Computed values

Crystal  Space group  System  Theory  Remark  Result
indium hafnium telluride (InHfTe)  P4/nmm, no. 129  -  r²SCAN  -  average volume per atom 23.8 Å^3/atom
Ca4Ag4Au2O9  P-3  no spin  r²SCAN  -  formation energy -1.29 eV per atom
LaOF(001)/InP(100) stack, coincidence cell 4  -  -  r²SCAN+rVV10 with HSE06 band edges  -  valence band discontinuity ΔEv (positive if higher in LaOF) -2.70 eV; conduction band discontinuity ΔEc (positive if higher in LaOF) 2.32 eV
Mg4NaOs2Rh18Y13Zr2  P4/mmm, no. 123  -  r²SCAN  -  K0 110 GPa
Ag(100)/YGe3(001) stack  -  -  r²SCAN+rVV10  -  work of separation (WoS) 1.78 J/m2; minimum atom–atom distance between film and substrate 2.52 Å; work function difference (Ag minus YGe3) 0.233 eV
LaOCl(001)/LiCl(100) stack  -  -  r²SCAN+rVV10  -  work of separation (WoS) 0.182 J/m2; minimum atom–atom distance between film and substrate 2.99 Å; interface dipole Δ -0.0564 eV
Mg2PN3(100)/PbS(110) stack  -  -  r²SCAN+rVV10 with HSE06 band edges  -  valence band discontinuity ΔEv (positive if higher in Mg2PN3) -0.419 eV; conduction band discontinuity ΔEc (positive if higher in Mg2PN3) 4.29 eV
Zr-Ni-Ru-Be compound ZrNi2RuBe2  Cmmm, no. 65  (100) surface plane, no spin  r²SCAN  -  surface formation energy 2.49 J/m2
Ta2B(101)/BAs(110) stack  -  -  r²SCAN+rVV10  -  minimum atom–atom distance between film and substrate 1.81 Å; interface dipole Δ -1.19 eV
ThGe(100)/ZrN(100) stack  -  -  r²SCAN+rVV10  -  work of separation (WoS) 1.52 J/m2; minimum atom–atom distance between film and substrate 2.80 Å; work function difference (ThGe minus ZrN) 1.78 eV
Pd(111)/Ta2C(0001) stack, coincidence cell 3  -  -  r²SCAN+rVV10  -  work of separation (WoS) 5.60 J/m2; minimum atom–atom distance between film and substrate 2.47 Å; work function difference (Pd minus Ta2C) 0.340 eV
Mo contact on CdSe(0001)  -  -  r²SCAN with HSE06 band edges  this method failed a lab check: a barrier's change between two contacts on one III–V crystal; this method failed a lab check: a barrier's change between two nitrides or other such compounds on Si or Ge  n-type Schottky barrier -0.404 eV; p-type Schottky barrier 1.82 eV
Fd-3m YNi2(100) on Fm-3m SrO(100)  -  -  r²SCAN+rVV10 with HSE06 band edges  this method failed a lab check: a barrier's change between two metals on one substrate  n-type Schottky barrier 0.888 eV; p-type Schottky barrier 3.89 eV
Fm-3m Al(111) on Fm-3m VH2(111)  -  -  r²SCAN+rVV10  -  work of separation (WoS) 1.84 J/m2; minimum atom–atom distance between film and substrate 1.86 Å; work function difference (Al minus VH2) -0.391 eV
AlC6O2Ta6  P-4m2, no. 115  -  r²SCAN  -  shear modulus of elasticity 188 GPa; Young's modulus of elasticity 463 GPa
Ia-3 Gd2O3(110) on Ia-3 Y2O3(110)  -  -  r²SCAN+rVV10  -  work of separation (WoS) 3.05 J/m2; minimum atom–atom distance between film and substrate 2.25 Å; interface dipole Δ -0.244 eV
In0.25Ga0.75As0.0625Sb0.9375–AlSb0.8125As0.1875 heterointerface, coherently strained to (001)-oriented GaSb  -  -  HSE06 + spin-orbit coupling  -  conduction band discontinuity ΔEc (positive if higher in AlSb0.8125As0.1875) 0.509 eV; valence band discontinuity ΔEv (positive if higher in In0.25Ga0.75As0.0625Sb0.9375) 0.586 eV; calculated bandgap of In0.25Ga0.75As0.0625Sb0.9375 0.345 eV; calculated bandgap of AlSb0.8125As0.1875 1.44 eV
Co2MnSn(100)/BaZrO3(100) stack  -  -  r²SCAN+rVV10  this method failed a lab check: work of separation  work of separation (WoS) 2.75 J/m2
LaCuOS(102)/LaCuOSe(102) stack  -  -  r²SCAN+rVV10  -  work of separation (WoS) 1.67 J/m2; minimum atom–atom distance between film and substrate 2.34 Å; interface dipole Δ -0.279 eV
Fm-3m LiBr(100) on R3m BaTiO3(11-20)  -  -  r²SCAN+rVV10  -  work of separation (WoS) 0.660 J/m2; minimum atom–atom distance between film and substrate 1.92 Å; interface dipole Δ 1.18 eV
ScSb(100)/SrS(100) stack  -  -  r²SCAN+rVV10  -  minimum atom–atom distance between film and substrate 2.81 Å; interface dipole Δ 1.99 eV
CNTa4  P21/c, no. 14  -  r²SCAN+rVV10  -  formation energy -0.88 eV per atom
Fd-3m Si(110) on R-3 Y6WO12(11-20)  -  -  r²SCAN+rVV10  -  work of separation (WoS) 1.32 J/m2; minimum atom–atom distance between film and substrate 1.66 Å; interface dipole Δ 2.32 eV
cesium lanthanum oxide (CsLaO2)  R-3m, no. 166  -  r²SCAN  -  mass per unit volume 5.94 g cm⁻³; signed distance to the hull of all other phases (positive above) -70 meV per atom; cohesive energy of the solid 5.37 eV per atom